DFT results

We ran BLYP on HfSn3S8 in R-3m and found that its ΔE_f is -0.63 eV atom⁻¹.
When SnBi₂Se₄ in I4̄m2, #119 is calculated with DFT (r2SCAN), the ΔE_f is -0.33 eV atom⁻¹.
We ran DFT (PBEsol) on Sc4InN5 in I4/mmm and found that its ΔE_f is -1.62 eV atom⁻¹.
We ran PET-MAD-S 1.6 (machine-learned potential) on Ag5CuGe2 in Pm and found that its ΔE_f is 0.16 eV atom⁻¹.
We ran DFT (PBEsol) on Hf₄Ru₂BN in P3̄m1, #164 (remark: doubtful: it includes the strain energy of another functional's geometry) and found that its ΔE_f is -0.74 eV atom⁻¹.
When CsInMoS4 in F-43m is calculated with SCAN (remark: doubtful: it includes the strain energy of another functional's geometry), the ΔE_f is -0.55 eV atom⁻¹.
We ran DFT (PBE) on a freestanding sheet of ordered InSe₀.₅S₀.₅ and found that its ΔE_f is -0.53 eV atom⁻¹.
When Ga₄P₂AsSb in Pmm2, #25 is calculated with DFT (PBEsol) (remark: doubtful: it includes the strain energy of another functional's geometry), the ΔE_f is -0.26 eV atom⁻¹.
We ran DFT-LDA on Cd₃S₂Te in P3m1, #156 and found that its ΔE_f is -0.54 eV atom⁻¹.
We ran PET-OMat-S (machine-learned potential) on TaWCo₆ in P6̄m2, #187 and found that its ΔE_f is -0.18 eV atom⁻¹.
When ZnSnCu₂O₄ in I4mm, #107 is calculated with DFT (PBE) (remark: doubtful: it includes the strain energy of another functional's geometry), the ΔE_f is -0.82 eV atom⁻¹.
We ran PET-OMat-S (machine-learned potential) on NaLaAsI in P4/mmm, #123 and found that its ΔE_f is -1.26 eV atom⁻¹.
When TaWMoN₃ in P6̄, #174 is calculated with DFT (PBEsol), the ΔE_f is -0.58 eV atom⁻¹.
When PbCd₃Se₂Te₂ in Pm, #6 is calculated with SCAN (remark: doubtful: it includes the strain energy of another functional's geometry), the ΔE_f is -0.47 eV atom⁻¹.
When ordered MoSe₀.₅Te₁.₅ in Imm2, #44 is calculated with DFT-LDA, the ΔE_f is -0.33 eV atom⁻¹.
When ordered In₀.₅Ga₀.₅Se in P4/mmm, #123 is calculated with MACE-MPA-0 (machine-learned potential), the ΔE_f is -0.42 eV atom⁻¹.
We ran DFT (PBE) on ScTiO3 in R-3c and found that its ΔE_f is -3.03 eV atom⁻¹.
When CaO₃ in Pmm2, #25 is calculated with DFT (r2SCAN) (remark: doubtful: it includes the strain energy of another functional's geometry), the ΔE_f is -1.01 eV atom⁻¹.
We ran DFT (PBEsol) on Sr2HfNbO6 in P4/mmm and found that its ΔE_f is -3.17 eV atom⁻¹.
When GeBiSbSe₄ in R3m, #160 is calculated with rVV10, the ΔE_f is -0.29 eV atom⁻¹.
When Li₄Tl₂CTe in R3̄m, #166 is calculated with LAK (remark: doubtful: it includes the strain energy of another functional's geometry), the ΔE_f is 0.21 eV atom⁻¹.
When ZnGa₂SiO₆ in P4/mmm, #123 is calculated with DFT (PBEsol), the ΔE_f is -1.10 eV atom⁻¹.
We ran DFT-LDA on rock-salt ZnO in Fm-3m and found that its ΔE_f is -1.53 eV atom⁻¹. As measured, ZnO (hexagonal, P63mc) has a formation enthalpy of -350.5 kJ/mol (298 K).
When Ta₂NbCN₂ in Amm2, #38 is calculated with LAK (remark: doubtful: it includes the strain energy of another functional's geometry), the ΔE_f is -0.96 eV atom⁻¹.
We ran DFT (PBE) on Pr₂Co₂Pt₆As in Amm2, #38 and found that its ΔE_f is -0.68 eV atom⁻¹.
When CoRh₂CuAl₈ in Cmmm, #65 is calculated with MACE-MPA-0 (machine-learned potential), the ΔE_f is -0.48 eV atom⁻¹.
We ran DFT (r2SCAN) on ThSi2 in P6/mmm and found that its ΔE_f is -0.63 eV atom⁻¹. As measured, ThSi2 (P6/mmm) has a formation enthalpy of -174.1 kJ/mol, or -0.6015 eV/atom (hexagonal, 298 K).
When HfZn3 in I4/mmm is calculated with MACE-MPA-0 (machine-learned potential), the ΔE_f is -0.14 eV atom⁻¹.
When Ta3Al5 in P4/mmm is calculated with PET-OMAD-S (machine-learned potential), the ΔE_f is -0.22 eV atom⁻¹.
We ran PBE+D3 on InGaSe₃ in R3c, #161 (remark: doubtful: it includes the strain energy of another functional's geometry) and found that its ΔE_f is -0.46 eV atom⁻¹.
We ran DFT (PBEsol) on Ta₃VSe₈ in P3m1, #156 (remark: doubtful: it includes the strain energy of another functional's geometry) and found that its ΔE_f is -0.80 eV atom⁻¹.
We ran PET-MAD-S 1.6 (machine-learned potential) on Sn₂Pb₃SeTe₄ in Cm, #8 and found that its ΔE_f is -0.45 eV atom⁻¹.